Computed values

LAK ΔSCF on r2SCAN geometries gives an In atom (neighbours O at 2.08, 2.13, 2.16 and 2.20 Å; H at 1.85 Å; nearest metal Zn at 2.81 Å; 1.85 Å from the defect) at interstitial H (charge -1; as H on metal; nearest metals In at 1.9 Å, Zn at 1.9 Å, Zn at 3.0 Å, In at 3.1 Å and In at 3.3 Å) in a-InGaZnO (In:Ga:Zn = 5:1:6) (remark: not checked against measurements; a learned potential made the glass; usually not the lowest form at this charge; without the cell's charged background, about 0.2 eV higher per unit of positive charge) an E_B(In 3d) − ⟨E_B(In 3d, defect-free film)⟩ of -0.22 eV.
r2SCAN+rVV10 predicts that the reaction Si2H5* + H* → SiH2* + SiH4(g) (elimination from an adsorbed fragment; the group's SiH3 leaves with the other site's H) at two neighbouring rebonded atoms at a step's foot (Si-Si2H5 and Si-H) on otherwise hydrogen-covered silicon (001)-(2×1) surface with SB steps in the rebonded configuration (lateral cell area of 4.73 nm²) (remark: not checked against measurements) has a reaction energy including product desorption of 1.28 eV, a reaction energy, final state = products on the surface before desorption of 1.05 eV and a desorption energy of the gas-phase product of 0.23 eV.
r2SCAN on r2SCAN+rVV10 geometries predicts that a surface O atom (bonded to H and 2 Al; donating an H bond to O; 2.5 Å below the adsorbate-free surface's top heavy atom) beside intact adsorbed TiF4 on a-Al2O3 (7.2 OH/nm²) (adsorbed at an areal density of 0.90/nm²) (remark: one small patch, and a learned potential made the glass; the surface is metastable, as it has a lower form; partly dissociated, with a bond stretched by over 18%; a bond of the surface opens) has a Q_Bader of O (ground state) of -1.56 e and an atoms-in-molecules (AIM) charge on O with the core vacancy present and its charge counted of -0.91 e.
ωB97M-V//ωB97X-D3(BJ) predicts that the gas-phase dissociation Rh(Me-amd)(cod)⁺ → Rh(cod)⁺ + Me-amd (Me-amd: N,N'-dimethylacetamidinato, cod: 1,5-cyclooctadiene) (remark: not checked against measurements) has a fragmentation energy at 0 K of 3.35 eV.
HSE06-D3(BJ)//r2SCAN+rVV10 gives the reaction N-H* + SiH2(NEt2)2 → N-SiH(NEt2)2* + H2 (SiH2(NEt2)2 = bis(diethylamino)silane) on amorphous Si3N4 film surface with NH2 and NH site densities of 4.3 and 4.3 nm⁻², respectively (slab cell with a surface area of 2.33 nm²) (remark: not checked against measurements; its edge-sharing tetrahedra may be unusually reactive; one patch of a glass that a learned potential made; the slab has a lower form) a ΔE_r for forming the adsorbed products from the non-interacting reactants of -1.04 eV, a ΔE_rxn (separated reactants → separated products) of -0.93 eV, an E(separated products) − E(separated reactants), with the surface annealed of -1.49 eV and an E_des of the gaseous product of 0.11 eV.
transition-state theory on optB88-vdW//r2SCAN+rVV10 predicts that the reaction Ru(tmm)(CO)3 → C7H5O3Ru* + H* (by C-H scission, on the surface's metal atoms; Ru(tmm)(CO)3 = tricarbonyl(trimethylenemethane)ruthenium) on Ru(0001), with a quarter layer of O in hcp hollows (2×2) (1.01 nm² cell, gas at 10 Pa) (remark: r2SCAN+rVV10 missed its lab check on sticking probabilities; assumes that the H is carried off) has a log10 of the site-normalized net reaction rate in s⁻¹ at 150 °C, with competing channels neglected of 2.5, a log10 of the site-normalized net reaction rate in s⁻¹ at 250 °C, with competing channels neglected of 4.1, a log10 of the site-normalized net reaction rate in s⁻¹ at 350 °C, with competing channels neglected of 4.1 and a log10 of the site-normalized net reaction rate in s⁻¹ at 450 °C, with competing channels neglected of 4.1.
r2SCAN+rVV10 predicts that the reaction CH3* + H* → CH4(g) (recombinative desorption) at an atom of a step's edge and the lower terrace's nearest (C-CH3 and Si-H) on otherwise H-passivated 4H-SiC(0001) surface with bilayer-high steps (lateral cell area of 2.62 nm²) (remark: not checked against measurements; a state with two lone dangling bonds may have a lower, spin-polarized form) has a reaction energy including product desorption of 2.42 eV, a reaction energy, final state = products on the surface before desorption of 2.27 eV and a desorption energy of the gas-phase product of 0.15 eV.
DFT-r2SCAN gives Os on Hf's site in monoclinic HfO2 (P21/c) (net spin 1 μB at charge -3 and 0 μB at charge -4, in a metastable form at charge -3) (remark: one charge is never the lowest (negative U); such barriers missed their lab check, and real ones can be far lower) a classical barrier for electron capture at charge state -3 (configuration-coordinate diagram) of 0.02 eV and a nonradiative electron capture barrier in the Marcus approximation, charge state -3 before capture of 0.02 eV.
LAK + Boltzmann transport with a constant relaxation time predicts that Hg (mercury) (P6/mmm) (crystal structure from r2SCAN) (remark: the same calculation in r2SCAN missed its lab check on Hall coefficients for a constant mean free path; the lattice has imaginary phonons at 295 K in one or more functionals) has an ordinary low-field Hall coefficient R_H for B ∥ a at 295 K (negative for electrons) of -4.86 ×10⁻¹⁰ m³/C, an ordinary part of the weak-field Hall coefficient at 295 K for H//c (R_H < 0 if electron-like) of -8.03 ×10⁻¹⁰ m³/C and a direction-averaged initial slope dρ_H/dB of the ordinary Hall resistivity at 295 K (negative if electron-like) of -5.92 ×10⁻¹⁰ m³/C.
RPBE//r2SCAN+rVV10 gives the etch step (*CH2)2(*O)SiF + HF(g) + H2O(g) → (*CH2)(*O)SiF2 + *CH3 + H2O(g) (HF breaking the Si-C back bond, with H2O as the proton's relay; CH2 in place of two of the site's O neighbours) on SiO2(101) (α-cristobalite) with a surface hydroxyl density of 4.9 nm⁻² in the form of single silanols (A = 1.63 nm² per surface cell) (remark: not checked against measurements) a total adsorption energy of both molecules before reaction, negative if bound of -0.78 eV, a ΔE_rxn (separated reactants → separated products) of -0.26 eV, an energy of the adsorbed products relative to the separated reactants, before desorption of -0.47 eV and a desorption energy of the volatile product of 0.22 eV.
DLPNO-CCSD(T)/CBS//B3LYP-D4 plus ωB97M-V/SMD solvation gives the splitting of Si(OH)3-OH at its Si-O bond by HF2⁻ dissolved in water (1 further explicit water, etchant at 1 mol/L, associative path) (remark: this method missed its lab check; the change with temperature is unreliable; with so few waters the separated reactants lie too high, so the etchant seems too reactive) a log10 of the pseudo-first-order Eyring rate constant per bond in s⁻¹ at 80 °C and 1 mol/L etchant of 6.1.
DFT-HSE06 predicts that substitutional hafnium on the indium site with additional hydrogen in the vicinity of the amorphous Al2O3/bixbyite In2O3(001) interface (3.7 Å away from interface 1, within the bixbyite In2O3) (remark: one site in one model; shallow levels aren't counted) has a stable charge state across the band gap of bixbyite In2O3 of 2 e.
PBEsol ΔSCF on HSE06 geometries gives a Ga atom (bonded to 4 As at 2.49 Å; 8.1 Å into the In0.5Ga0.5As from the interface) in a stack of pseudomorphic In0.5Al0.5As on In0.5Ga0.5As(001) (remark: atoms' shifts narrowly missed their lab check; one small model of the interface; the alloy is an ordered stand-in) a Ga 2p core-level shift with respect to the mean binding energy in the In0.5Ga0.5As interior of 0.00 eV, an initial-state Ga 2p CLS (vs. In0.5Ga0.5As interior average) of 0.00 eV and a final-state contribution to the Ga 2p core-level shift relative to the mean line inside the In0.5Ga0.5As of 0.00 eV.
ωB97M-V//r2SCAN+rVV10 predicts that the reaction Cl* + SiH2Cl2 → H* + SiHCl3 on Cl-terminated Si0.5Ge0.5(100)-(2×1) (one Cl per dimer atom) (slab cell with a surface area of 1.22 nm²) (remark: not checked against measurements; one random arrangement of the alloy) has a ΔE_r for forming the adsorbed products from the non-interacting reactants of -0.69 eV, a ΔE_rxn (separated reactants → separated products) of -0.33 eV and an E_des of the gaseous product of 0.36 eV.
optB88-vdW//r2SCAN+rVV10 gives the reaction Ru(tmm)(CO)3 → C7H5O3Ru* + H* (by C-H scission; Ru(tmm)(CO)3 = tricarbonyl(trimethylenemethane)ruthenium) at a full inhibitor layer of butylphosphonic acid (bound by BuPO3H2 → PC4H10O3* + ½ H2; 5.9 per nm²), less one molecule per cell, on clean Mo(110) (slab cell with a surface area of 1.54 nm²) (remark: not checked against measurements; from a constrained structure, not a true saddle; the inhibitors move aside, over an unknown barrier; the reference layer relaxed to a lower form) a transition-state energy relative to the separated reactants of 5.35 eV, a ΔE‡ (from the adsorbed state) of 5.89 eV and a TS energy on the inhibited surface relative to that on the uninhibited surface, each at its best site of 9.63 eV.
transition-state theory on ωB97M(2)//PBE0-D3(BJ) predicts that the gas-phase reaction IrF3 + H2 → IrHF2 + HF (remark: not checked against measurements; oxidative addition wasn't searched) has a log10 of the reaction frequency per molecule (s⁻¹) in 100 Pa of co-reactant at 200 °C of 2.3, a log10 of the reaction frequency per molecule (s⁻¹) in 100 Pa of co-reactant at 300 °C of 2.6 and a log10 of the reaction frequency per molecule (s⁻¹) in 100 Pa of co-reactant at 400 °C of 2.8.
ωB97M-V//r2SCAN+rVV10 predicts that the reaction Mg* + en(g) → Mg(en)* (en = ethylenediamine) at a top Mg atom (originally bonded to 5 Cl) on (10-14)-oriented MgCl2 surface (A = 1.56 nm² per surface cell) (remark: not checked against measurements) has a ΔE of ligand uptake of -1.99 eV.
TASK on r2SCAN geometries predicts that SnO2:H (P42/mnm, 1.56% of O sites, [H] = 8.6×10²⁰ cm⁻³) (neutral dopants in a periodic supercell, undoped r2SCAN lattice parameters, without SOC) (remark: not checked against measurements) has a no. of mobile electrons per dopant atom of 1.
r2SCAN+rVV10 predicts that acetic acid adsorbed on Co(0001), with a full layer of H in fcc hollows (non-dissociative adsorption, θ = 1.19 nm⁻²) has a Bader charge on the adsorbate (net, positive for electron loss) of -0.02 e, an adsorbate-induced work-function shift, Δφ of -0.23 eV and an absolute value of the Hirshfeld magnetic moment on the adsorbate of 0.00 Bohr magnetons.
optB88-vdW//rev-vdW-DF2 predicts that AlI adsorbed on NiAl(110) exposing both Al and Ni atoms (remark: the same calculation in rev-vdW-DF2 missed its lab check on binding energies) has a ΔG_ads (harmonic approximation, 200 °C, 10 Pa) of -1.12 eV, a ΔG_ads (harmonic approximation, 300 °C, 10 Pa) of -0.87 eV and a ΔG_ads (harmonic approximation, 400 °C, 10 Pa) of -0.62 eV.
DFT (LDA) predicts that anatase TiO2 co-doped with 1 Y and 1 Sb on Ti sites per 8 formula units (energetically most favorable arrangement found, no external stress, Cm space group, axes of the anatase parent cell with a ≤ b) (remark: not checked against measurements; functionals disagree on whether it's polar; the cell is polar, so this may be a frozen ferroelectric's response; includes local shifts around the defects) has a formal-charge ionic polarization of 6.6 μC/cm².
DFT-r2SCAN predicts that boron-doped wurtzite GaN (16.7% of cation sites) (0% biaxially strained (0001) film, disorder represented by a single Ga40B8N48 SQS, concerted polarization flip through the flat-layered hexagonal structure) (remark: not checked against measurements) has an energy barrier for polarization reversal of 397.0 meV per formula unit and a total energy change on polarization reversal with the dopant configuration frozen of 4.8 meV per formula unit.
PBE0-D3(BJ)//ωB97X-D3(BJ) predicts that gaseous HfCp2(OH)2 (name: bis(cyclopentadienyl)dihydroxohafnium) (remark: not checked against measurements; more diffuse functions might bind the anion more; the ion is at best metastable) has an EA_ad of -0.42 eV and a VDE of the anion of 0.27 eV.
HSE06 ΔSCF on r2SCAN+rVV10 geometries predicts that an O atom (bonded to C; accepting an H bond from O) of gaseous hexafluoroacetylacetone (enol) (Hhfac) (isolated-molecule calculation) has a binding energy E_b of the oxygen 1s level with respect to the vacuum level on a scale anchored to one measured peak of 538.91 eV and an E_B(O 1s) − E_B(O 1s of O bonded to 2 H in gas-phase H2O) of -0.99 eV.